formula; system; theory; remark; result
amorphous InGaZnO4; "Ga atom (with a share of the trapped electrons; neighbours O at 1.90, 1.95 and 2.03 Å; nearest metal Zn at 2.57 Å; 1.79 Å from the defect) at an O vacancy holding one H (charge -1; as H on metal; the missing O was bonded to 2 Ga and 1 Zn; nearest metals Zn at 1.6 Å, Ga at 1.8 Å, Ga at 1.9 Å, Zn at 3.2 Å and In at 3.3 Å)"; r2SCAN ΔSCF; "not checked against measurements; a learned potential made the glass; it may ionize in a larger cell; metals trap two of the electrons, and in HSE06 such forms are almost never as stable as charge +1; without the cell's charged background, about 0.2 eV higher per unit of positive charge"; Ga 2p core-level shift (CLS) from the mean Ga binding energy in the pristine film -0.56 eV
monoclinic gallium sesquioxide; sodium substituting for gallium (Na(Ga)), charge -2, on the Ga site with 6 O at 1.94 to 2.07 Å, atom: Ga with 6 O at 1.87 to 2.13 Å, 3.0 Å from the defect; HSE06 ΔSCF on r2SCAN geometries; such values missed their lab check, which had only other elements; "Ga 2p binding energy shift with respect to the corresponding site in the pristine bulk -0.98 eV; Ga 2p XPS chemical shift vs. the mean of all gallium sites in the defect-free crystal -1.02 eV"